First-principles data

Q: What does r2SCAN+rVV10//rev-vdW-DF2 give for the reaction Ir(EtCp)(cod)* + O* → Ir(cyclo[CCH2CH2CHCHCH2CH2CH])(EtCp)* + OH* on Ir(111) (cod: 1,5-cyclooctadiene) (remark: this method puts whole depositions too far uphill)?
A: The ΔE_r (each adsorbed species calculated separately) is -2.71 eV.

Q: What does HSE06 on r2SCAN geometries give for a Ga atom (bonded to 5 O; to 4 O without the defect; 3.96 Å from the defect) at an O vacancy (charge +2; the missing O was bonded to 1 In, 1 Ga and 1 Zn; nearest metals Zn at 2.0 Å, In at 2.3 Å, Ga at 2.9 Å, Zn at 3.2 Å and Ga at 3.3 Å) in amorphous InGaZnO4 of low density (4.75 g/cm³) (remark: such values missed their lab check; a learned potential made the glass; the sign means little, as η is near 1)?
A: The ⁷¹Ga quadrupolar coupling constant C_Q is -28.6 MHz.

Task: estimate the harmonic transition-state theory on optB88-vdW//rev-vdW-DF2 result for the elementary step HCOOH* → CHOH* + O* on EtCp-covered Ru(0001) (1.3 EtCp nm⁻²) (1.59 nm² cell) (remark: the same calculation in rev-vdW-DF2 missed its lab check on clean surfaces' barriers; an adsorbed state may be short-lived).
Answer: log10 of the reverse rate constant in s⁻¹ at 300 °C, per site at unit coverages 2.9

Q: What does r2SCAN-D4//PBE0-D3(BJ) give for the gas-phase reaction ZnEt2(OH2) → ZnEt2 + H2O (remark: not checked against measurements)?
A: The bond dissociation energy at 298 K (as an enthalpy) is 24.4 kJ mol⁻¹.